Computed values

When a PbZr0.5Ti0.5O3(001) thin-film capacitor (polar tetragonal P4mm phase) with Ir-terminated IrAl(001) electrodes at zero bias (short circuit) (17 cation planes thick, ending in (Zr,Ti)O2, ordered alloy, CsCl-type IrAl strained to fit the film, abrupt single-domain model, planes counted from the interface that the polarization points away from) is calculated with r²SCAN+rVV10 (remark: not checked against measurements; the electrode is strained by up to 5.7%), the average Bader charge of the cations in cation plane 13 is 2.46 e, the average Bader charge of the cations in cation plane 14 is 1.40 e, the average Bader charge of the cations in cation plane 15 is 2.46 e, the average Bader charge of the cations in cation plane 16 is 1.40 e and the average Bader charge of the cations in cation plane 17 is 2.17 e.